| compound | symmetry | system | theory | remark | result |
|---|---|---|---|---|---|
| RuSi | Pm-3m | Al on Ru's site, rich limits set by the pure elements or spontaneous vacancies, ignoring other compounds | optB86b-vdW on r2SCAN geometries | not checked against measurements; may not be converged with the cell's size | defect formation energy of dissolved Al, Ru-rich chemical potentials, bulk Al reference 2.34 eV; defect formation energy of dissolved Al, Si-rich chemical potentials, bulk Al reference 1.74 eV |
| zinc-blende AlP | F-43m, cubic | point defect Rh<sub>Al</sub>, under the most favourable growth conditions for the dopant, Δμ_Rh = -1.3 eV and Δμ_Al = -1.03 eV relative to the elemental phases | r2SCAN with HSE06 band edges | not checked against measurements | E<sub>f</sub>(q = +2, E<sub>F</sub> = E<sub>VBM</sub>) 1.48 eV; E<sub>f</sub>(q = 0, E<sub>F</sub> = E<sub>VBM</sub>) 2.61 eV; E<sub>f</sub>(q = -1, E<sub>F</sub> = E<sub>VBM</sub>) 4.27 eV; E<sub>f</sub>(q = -2, E<sub>F</sub> = E<sub>VBM</sub>) 6.66 eV; E<sub>form</sub> (E<sub>F</sub> at midgap) 2.61 eV |
| adsorbate-free Al(111) surface | - | ordered monolayer of the carboxylic acid C3H6O2 (R-COOH → RCOO* + ½ H2, R = ethyl) | optB88-vdW on rev-vdW-DF2 geometries | not checked against measurements; a thicker slab binds a little more weakly; a small difference, which magnifies errors | ΔE<sub>rxn</sub> per additional molecule for a coverage change from 3.63 to 4.15 nm⁻² (exothermic if negative) -2.5 eV; ΔE<sub>rxn</sub> per additional molecule for a coverage change from 4.15 to 4.84 nm⁻² (exothermic if negative) -2.3 eV |
| amorphous In-Ga-O with In:Ga = 1:5 | - | O atom (neighbours Ga at 1.85 Å (which has 4 O), Ga at 1.97 Å (5 O), In at 2.07 Å (4 O)), pristine, quenched model 7, 1 eV broadening, energies calibrated against the measured ZnO peak | r2SCAN with half a core hole | such values missed their lab check; a learned potential made the glass | O K-edge absorption threshold (taken at a cross-section of 0.25 Mb) 531.69 eV; center of mass of the O K-edge XAS spectrum between 528 and 548 eV 538.96 eV; location of the 1st of 2 maxima in the O K-edge absorption cross-section 535.0 eV; E<sub>peak</sub> (O K-edge XAS, 2nd of 2 peaks) 539.4 eV |
| cluster of 4 Mg atoms on the clean β-Si<sub>3</sub>N<sub>4</sub>(0001) surface | - | most favorable adsorption geometry found, cluster unreacted with the surface | rev-vdW-DF2 | the same calculation in r2SCAN+rVV10 missed its lab check; the intact adatom is only metastable; the surface is metastable, as it has a lower form | island binding energy per atom with respect to well-separated adatoms (> 0 if bound) 0.09 eV |
| amorphous In-Ga-O with In:Ga = 2:1 | - | Ga atom (bonded to 5 O; 3.96 Å from the defect) (the lower in coupling of 2 such) at an O vacancy (charge +2; the missing O was bonded to 4 In; nearest metals In at 2.2 Å, In at 2.4 Å, In at 2.6 Å, In at 2.7 Å and In at 3.5 Å) | HSE06 on r2SCAN geometries | such values missed their lab check; a learned potential made the glass | ⁷¹Ga quadrupole coupling constant (C_Q) -28.9 MHz |
| non-crystalline In–Ga–Zn oxide with [In]:[Ga]:[Zn] = 3:2:1 | - | O atom (bonded to 2 In and 1 Ga at 1.81 to 2.14 Å), sample 7, generated by quenching, no defect introduced | LAK on r2SCAN geometries | such values missed their lab check; a learned potential made the glass | C_Q(¹⁷O) 4.83 MHz |
| N in place of O at the (101) twin boundary in m-HfO<sub>2</sub> | - | O site at 3.7 Å from the boundary plane, net charge -1, 1 solute/0.82 nm² | r²SCAN | not checked against measurements; no finite-size charge correction | impurity segregation energy with respect to a substitutional lattice site in bulk HfO<sub>2</sub> (negative if bound) -0.05 eV |
| bare AlN(10-10) | - | I atom (bonded to Al of the surface) of reacted SiH2I2 (split into H2ISi (on Al and N) and I (on Al)), coverage 1.08 per nm² | r2SCAN ΔSCF on r2SCAN+rVV10 geometries | not checked against measurements; other products may be lower | E<sub>B</sub>(I 3d5/2) − E<sub>B</sub>(I 3d5/2, I bonded to Si in SiH<sub>2</sub>I<sub>2</sub> gas) -2.12 eV; initial-state contribution to the I 3d5/2 core-level shift relative to I bonded to Si in gas-phase SiH<sub>2</sub>I<sub>2</sub> -0.71 eV; I 3d5/2 BE shift due to final-state effects, referenced to I bound to Si in SiH<sub>2</sub>I<sub>2</sub> vapor -1.41 eV |
| amorphous In<sub>2</sub>O<sub>3</sub> | - | In atom (neighbours O at 2.15, 2.18, 2.24 and 2.25 Å; H at 1.74 Å; nearest metal In at 3.18 Å; 1.74 Å from the defect) at two interstitial H from a split H2 (charge 0; as one H on metal and a hydroxyl; the metals nearest to either H are In at 1.7 Å, In at 2.7 Å, In at 2.8 Å, In at 2.9 Å and In at 3.2 Å) | LAK on r2SCAN geometries | such values missed their lab check, which had only other elements; a learned potential made the glass; includes a lasting rearrangement of the glass | ¹¹⁵In C_Q -386 MHz; electric-field-gradient (EFG) asymmetry η 0.57 |
| Ni<sub>3</sub>Si | Pm-3m, cubic | point defect Be<sub>Si</sub>, chemical potentials bounded by the elemental phases or spontaneous vacancy formation, competing compounds not considered | RPBE on r2SCAN geometries | not checked against measurements | defect formation energy of dissolved Be, Ni-rich chemical potentials, bulk Be reference -0.63 eV; defect formation energy of dissolved Be, Si-rich chemical potentials, bulk Be reference 1.08 eV |
| (CH3)2NNH2 adsorbed on Mo(110) precovered with 2.3 (EtCp) per nm² | - | 1.75 nm² cell | optB88-vdW//rev-vdW-DF2 | the same calculation in rev-vdW-DF2 missed its lab check on clean surfaces | adsorption energy E<sub>ads</sub> (negative = bound) -1.00 eV |
| Sn(NMe2)4 adsorbed on Ge(100)-(2×1), with one H on each dimer atom | - | adsorbed as the whole molecule, 0.78 per square nanometre | HSE06-D3//r2SCAN+rVV10 | not checked against measurements; at best metastable, as a reacted form is lower in r2SCAN+rVV10 | adsorption energy (negative if bound) -0.88 eV |
| MgZnO2 | Pmc21 | Sn on Mg's site, an ordered alloy | DD-RSH-CAM | a charge may not be stable | emission bandwidth at 300 K for hole capture by a center of charge +1 0.66 eV |
| SiMe3(NMe2) adsorbed on fluorinated monoclinic ZrO2(001), with 7.5 bridging F per nm² | - | adsorbed as the whole molecule, 0.93 per square nanometre | r2SCAN+rVV10 | - | deformation energy of the surface 0.35 eV; adsorbate distortion energy 0.33 eV; interaction energy (E<sub>int</sub>) of the distorted fragments, adsorbate and surface -1.92 eV; nonlocal vdW term of the adsorption energy -0.55 eV |
| Si<sub>2</sub>H<sub>6</sub> adsorbed on the Ni/Si-terminated (111) surface of NiSi precovered with 1.3 iPr-amd per nm² | - | 1.54 nm² cell, iPr-amd: N,N'-diisopropylacetamidinate | rev-vdW-DF2 | this method missed its lab check on clean surfaces; an adsorbed state may be short-lived; the clean surface's cell may differ in width; it binds differently on the clean surface | weakening of adsorption relative to the clean surface (positive if weaker) 0.01 eV |
| wurtzite GaN | P6<sub>3</sub>mc, hexagonal | F<sub>N</sub>-Zn<sub>Ga</sub> pair, charge -1, atom: N with 3 Ga at 1.89 to 1.92 Å and 1 Zn at 1.99 Å, 2.0 Å from the defect | r²SCAN | - | N Bader charge q (ground state) -1.59 e; shift in the QTAIM atomic charge of N from its value in the defect-free crystal 0.02 e |
| α-Al2O3 | R-3c | Si on Al's site next to interstitial H, net spin 1 μB at charge +1 and 0 μB at charge 0, in a metastable form at charge 0 | r2SCAN + one-dimensional multiphonon theory with HSE06 coupling | one charge is never the lowest (negative U); other routes probably dominate; such values missed their lab check badly, and real capture can be far faster | σ<sub>n</sub>(T = 300 K) for direct multiphonon capture of an electron at a defect of charge +1 2.6e-14 cm² |
| breaking of the In-O bond in a cluster model of In<sub>2</sub>O<sub>3</sub>, InCl<sub>2</sub>(H<sub>2</sub>O)-OIn(OH)<sub>2</sub>(H<sub>2</sub>O), by HF with H<sub>3</sub>O⁺ participation in the aqueous phase | - | 3 extra explicit H2O, [preassociated etchant] = 1 M, via initial coordination of the entering group to the metal | ωB97M-V/SMD//B3LYP-D4 | this method missed its lab check; includes the metal's uptake of water; the metal may hold too few waters; forms with a further bridge, which can be much lower, were left out | relative electronic energy of TS1 (In–F bond forming, separated reactants = 0) -185.8 kJ mol⁻¹; E<sub>el</sub>(intermediate) − E<sub>el</sub>(separated reactants) with the bond intact and a new non-H2O ligand on the metal -220.2 kJ mol⁻¹; electronic energy of the second saddle point (In-O breaking) relative to the separated-reactant asymptote -174.8 kJ mol⁻¹; electronic energy of the post-reaction complex with respect to the separated reactants -193.0 kJ mol⁻¹ |
| ZrSi2 | Cmcm | free-standing 0.93 nm diameter [100] nanowire, 15 atoms per repeat, as Zr5Si10 | PBEsol on rescaled r2SCAN geometries | not checked against measurements; partly reconstructed from the ideal cut | per-atom excess energy E<sub>exc</sub> vs. bulk (0 K) 0.872 eV atom⁻¹; surface excess energy based on nominal area at 0 K 1.98 J m⁻² |
| the second intermediate in the aqueous cleavage of the Si-O bond of Si(OSiH3)3-OH (a cluster model of SiO2) by NH3 | - | 3 further explicit waters, etchant at 1 mol/L, associative path; at this point: adduct | ωB97M-V/SMD//B3LYP-D4 | - | Si(central)–O(leaving) Wiberg index 0.66; Wiberg bond index (WBI) for the new Si-N bond 0.73 |
| Ru(0001) with 0.25 ML of O in hcp hollows, (2×2) | - | band of the C-H stretch of CH3 bonded to N (the highest in wavenumber of 4 such; one mode per cell) at the reacting site after the step Hf(NMe2)4 → Hf(NMe2)3* + NMe2*, computational cell 1.0 nm² in area | r2SCAN+rVV10 | not checked against measurements; the product may have lower forms | absolute IR intensity A per cell (E-field perpendicular to the surface) 0.0 km/mol |
| antipolar orthorhombic (Pbca) ZrO<sub>2</sub> doped with 6.25 cat.% Ga, charge-compensated by oxygen vacancies on 1.56% of the O sites | - | in-plane lattice fixed to the polar phase's (001) plane at -2% biaxial strain, most stable orientation of this phase, one Zr<sub>30</sub>Ga<sub>2</sub>O<sub>63</sub> special quasirandom structure | r²SCAN | not checked against measurements | energy above the polar Pca2_1 film -16.1 meV per formula unit |
| product complex (PC) of the gas-phase protolysis reaction Al(N(CH<sub>3</sub>)<sub>2</sub>)3 + CH<sub>3</sub>SH → Al(N(CH<sub>3</sub>)<sub>2</sub>)2(CH<sub>3</sub>S) + HN(CH<sub>3</sub>)<sub>2</sub> | - | calculated as a singlet | ωB97X-D3(BJ) | - | Al–N distance (bond broken in the reaction) 2.04 Å; Al–N Mayer BO (bond cleaved in the reaction) 0.56; H–S distance (bond broken in the reaction) 3.11 Å; H–S Mayer BO (bond cleaved in the reaction) 0.00; Al-S bond distance (bond that forms during the reaction) 2.23 Å; Mayer bond order of the new Al–S bond made by the reaction 1.09 |
| bare Ta(110) slab | - | Cl atom (bonded to 3 Ta of the surface) of the adsorbed product of the step AlCl3 → AlCl2* + Cl*, coverage 0.81 × 10¹⁴ cm⁻² | RPBE ΔSCF on r2SCAN+rVV10 geometries | not checked against measurements; the product may have lower forms | Cl 2p3/2 binding energy shift relative to Cl bonded to Al in gas-phase AlCl<sub>3</sub> (work function of the adsorbate-free surface added) -1.94 eV |
| Pd in place of one Co atom 0.9 Å below the Co/Si-terminated CoSi(100) surface | - | - | BEEF-vdW on rescaled rev-vdW-DF2 geometries | the same calculation in rev-vdW-DF2 missed its lab check on pure metals | solute segregation energy (zero at the corresponding site 4.3 Å deep, negative where this site is more stable) -0.64 eV |
| In_6 on single-layer MoSe<sub>2</sub> | - | minimum-energy piled-up or vertical arrangement | r2SCAN+rVV10 | - | shortest In-In internuclear distance in the cluster 2.89 Å; nearest-neighbour distance to surface Se 2.99 Å; overall charge state of the cluster from Bader charge analysis 0.62 e; net spin magnetisation of the cluster by Hirshfeld partitioning 0.0 μB; adhesion energy from a single-point free-cluster reference at the supported geometry (positive if bound) 1.63 eV |
| unpassivated (110) face of rutile-structured TiO<sub>2</sub> | - | ordered monolayer of the carboxylic acid C7H5F9O2 (R-COOH → RCOO* + H*, R = 1H,1H,2H,2H-perfluorohexyl, H* on a surface anion) | BEEF-vdW on rev-vdW-DF2 geometries | this kind of calculation missed its lab check; sensitive to the slab's thickness; at one density or more, protons moved, so the layer isn't quite the equation's product | optimal packing density among 2.09, 2.61 and 3.49 (lowest energy per molecule) 2.09 molecules/nm² |
| amorphous In-Zn-O with In:Zn = 2:1 | - | In atom (bonded to 5 O; 3.95 Å from the defect) at an O vacancy holding one H (charge +1; as H on metal; the missing O was bonded to 3 In and 1 Zn; nearest metals Zn at 2.0 Å, In at 2.1 Å, In at 2.2 Å, In at 2.8 Å and In at 3.5 Å) | r²SCAN | such values missed their lab check, which had only other elements; a learned potential made the glass | ¹¹⁵In C_Q 178 MHz; electric-field-gradient (EFG) asymmetry η 0.40 |
| the reaction NH* → H* + N* on Si/Ti-terminated Ti5Si3(0001) | - | - | RPBE//rev-vdW-DF2 | not checked against measurements; the program warned about an electronic state; an adsorbed atom has sunk below the surface | reaction energy at infinite separation of the adsorbed species -2.40 eV |
| TMS-functionalized α-cristobalite SiO<sub>2</sub>(101) with 2.4 O-TMS and 2.4 OH per nm² | - | C atom (in a molecule with no bond to the surface; bonded to 2 H, C and Zn; one of 2 alike) of intact adsorbed ZnEt2, coverage 0.61 × 10¹⁴ cm⁻² | r2SCAN ΔSCF on r2SCAN+rVV10 geometries | its lab check passed, but had no case like this; one of several forms of this termination | C 1s BE (vs. E<sub>vac</sub> of the adsorbate-free surface, one-point calibration to experiment) 288.21 eV |
| amorphous In-Ga-Zn oxide (In:Ga:Zn = 3:1:1) | - | 13 O atoms (those within 4 Å of the defect) at an O vacancy (charge +2; the missing O was bonded to 2 In and 2 Zn; nearest metals Zn at 2.2 Å, In at 2.5 Å, Zn at 2.6 Å, In at 2.7 Å and Zn at 3.6 Å) | r²SCAN | not checked against measurements; a learned potential made the glass; without the cell's charged background, about 0.2 eV higher per unit of positive charge | average defect-induced change in the initial-state O 1s binding energy of the same atoms 0.23 eV |